Computed values

crystal	space group	theory	result
Li2SrCu2N2	I41/amd	r2SCAN	nearest neighbours (Cu–N) 1.84 Å; nearest neighbours (Li–N) 2.06 Å; nearest neighbours (Sr–N) 2.67 Å
BaMg₂AgGe	I4mm	r2SCAN	nearest neighbours (Ag–Ge) 2.76 Å; nearest neighbours (Mg–Ge) 2.78 Å; nearest neighbours (Ba–Ge) 3.51 Å
K₅CaTaP₄	Cc	r²SCAN+rVV10	nearest neighbours (Ta–P) 2.39 Å; nearest neighbours (Ca–P) 2.94 Å; nearest neighbours (K–P) 3.15 Å
U₃Cu₂Sb₃	P6₃/mmc	r2SCAN	nearest neighbours (Cu–Sb) 2.67 Å; nearest neighbours (U–Cu) 2.91 Å; nearest neighbours (U–Sb) 3.18 Å
LaAg2In2	I4/mmm	r2SCAN	nearest neighbours (Ag–Ag) 2.66 Å; nearest neighbours (Ag–In) 2.81 Å; nearest neighbours (La–Ag) 3.45 Å
Y₄Ir₄Ga	C2/m	r2SCAN	nearest neighbours (Ir–Ga) 2.54 Å; nearest neighbours (Ir–Ir) 2.59 Å; nearest neighbours (Y–Ir) 2.87 Å
IrCuZn3	C2/m	r2SCAN	nearest neighbours (Cu–Zn) 2.53 Å; nearest neighbours (Ir–Zn) 2.54 Å
RbCaAcCl₆	P3̄1c	r²SCAN+rVV10	nearest neighbours (Ca–Cl) 2.73 Å; nearest neighbours (Ac–Cl) 2.89 Å; nearest neighbours (Rb–Cl) 3.25 Å
Ta₄BP	P4/mcc	r2SCAN	nearest neighbours (Ta–B) 2.44 Å; nearest neighbours (P–P) 2.53 Å
Rb₂UO₂Cl₄·2H₂O	P1̄	r2SCAN	nearest neighbours (O–H) 0.97 Å; nearest neighbours (U–O) 1.78 Å; nearest neighbours (H–Cl) 2.38 Å; nearest neighbours (Rb–O) 2.89 Å
KAm2Cl8	P-1	r²SCAN+rVV10	nearest neighbours (Am–Cl) 2.55 Å; nearest neighbours (K–Cl) 3.15 Å
Mg₂Ni₃Ga₂	R3̄m	r2SCAN	nearest neighbours (Ni–Ga) 2.36 Å; nearest neighbours (Mg–Ni) 2.52 Å